{"compound": "Co2Sn7Y3", "space_group": "No. 65", "method": "r2SCAN", "colour CIELAB (L*)": 80, "colour CIELAB (a*)": -1, "colour CIELAB (b*)": 1, "colour CIELAB (C*)": 1}